Calculated properties

With r2SCAN+rVV10, we obtain for NO adsorbed on Ir(111), with a quarter layer of O in fcc hollows (2×2) (coverage 0.98 per nm², intact) a shortest bond from adsorbate N to surface Ir of 1.75 Å and a largest Δd(N-O) on adsorption of 0.000 Å.